[MS1] ordered HfTe1.5Se0.5 (Cm) (remark: doubtful: it includes the strain energy of another functional's geometry): energy of mixing from HfSe2 and HfTe2 in the P-3m1 structure = 3.537 meV/atom